Calculated properties

- chlorinated monoclinic HfO2(-111) surface with 2.3 terminal and 6.9 bridging Cl atoms per nm², methoxo(methyl)bis(methylcyclopentadienyl)hafnium adsorbed, cell footprint 1.31 nm²: r2SCAN+rVV10 (remark: not checked against measurements; includes the strain of a crowded layer) non-dissociative adsorption energy (negative if bound) -0.76 eV